| Crystal | Symmetry | System | Method | Volume [Å³ per atom] |
|---|---|---|---|---|
| AsBaNi₂P | Cmme | periodic 2/2 multilayer | MACE-MPA-0 (machine-learned potential) | 19 |
| CoCuNi | P3m1 | - | PBEsol | 11 |
| Ir₄RuTiW₂ | Pmm2 | periodic 2/2 multilayer | PBEsol | 14 |
| BaLi₄NaSi₂ | Pmm2 | periodic 1/1 multilayer | PET-MAD-S 1.6 (machine-learned potential) | 22 |
| AlLaO₆Y₂ | R3 | - | r²SCAN | 14 |
| LaMgO₄Sc | P4/nmm | periodic 2/2 multilayer | PBEsol | 12 |
| NW₂ | R3̄m | - | r2SCAN+rVV10 | 12 |
| Au₃Ir₄Pd₃ | Pmmn | periodic 2/2 multilayer | MACE-MPA-0 (machine-learned potential) | 16 |
| GaInSSe | P2₁ | periodic 2/2 multilayer | PBEsol | 22 |
| NbMoSSeTe2 | P3m1 | 2 + 2 superlattice | rev-vdW-DF2 | 23 |
| ZnCNi3 | Pm-3m | - | SevenNet-0 (machine-learned potential) | 11 |
| ordered Si₀.₅Ge₀.₅ | I4̄m2 | periodic 3/3 multilayer | PBE | 22 |
| In4Al2PNSb4 | P-4m2 | 1 + 1 superlattice | PET-MAD-S 1.6 (machine-learned potential) | 28 |
| ZnSnSbAs | P-4 | 2 + 2 superlattice | PBEsol | 28 |
| ordered AlSb₀.₂₅As₀.₇₅ | P3m1 | - | PET-MAD-S 1.6 (machine-learned potential) | 25 |
| Al₂NP | R3m | - | MACE-MPA-0 (machine-learned potential) | 15 |